Simulation summary

compound & space group & system & method & result \\
\hline
NaCl-type gallium telluride (001) & - & 11.6 Å film & DFT-LDA & DOS within ~0.2 eV of E_F 0.379 states/eV per atom \\
trigonal Cu2In3Y3 & P31m & - & WC & DOS within ~0.4 eV of E_F 0.664 states/eV per atom \\
triclinic As7Ga2In6N & P1 & - & PET-OMat-S (machine-learned potential) & arithmetic mean of the Voigt and Reuss shear moduli 24.40 GPa; VRH Young's modulus 63.16 GPa; ω_max(Γ) of the simulation cell 433.0 1/cm; mixing energy relative to Ga8NAs7 and In8NAs7 in the R3 structure 23.72 meV/atom; Poisson's ratio (Voigt–Reuss–Hill average) 0.294; H_V (empirical estimate) 3.684 GPa \\
monoclinic O6Sb2U & C2/m & nanosheet, 2 layers & rVV10 & E_vac − E_VBM 6.2 eV \\
trigonal Ca3Cu2Mn2Sb4 & P-3m1 & neutral V_Sb center (3-fold site), 33-atom cell, from the pure elements & r2SCAN meta-GGA & energy of formation 4.1 eV \\
tetragonal InRh4Sn6 (001) & I-42m & 14.5 Å film & GGA-PBEsol & surface energy γ 1.1 J/m^2 \\
CoPS & Pmn21 & (010) surface, 8.7 Å film & r2SCAN+rVV10 & surface energy γ 1.9 J/m^2 \\
tetragonal Fe4MgSn6 & I-42m & - & BEEF-vdW & DOS within ~0.4 eV of E_F 0.739 states/eV per atom; spin polarization near the Fermi level -29.66 %; largest local magnetic moment (spin contribution) 1.834 μB \\
monoclinic Al2Ga2P3Sb & Pm & - & r2SCAN meta-GGA & a-axis lattice constant 5.625 Å; unit cell dimension b 3.979 Å; c 7.968 Å \\
tetragonal Al2NbTi & I-4m2 & Si_Al center (site 1 of 2), 1 in 18 & r2SCAN meta-GGA & DOS within ~0.4 eV of E_F 0.613 states/eV per atom \\
KNaH2 & P4/mmm & - & r2SCAN+D3(BJ) & bulk modulus B 19 GPa \\
orthorhombic CsPdRbSe2 (100) & Imm2 & 15.3 Å film & HISS & theoretical minimum vertical band gap 0.935 eV \\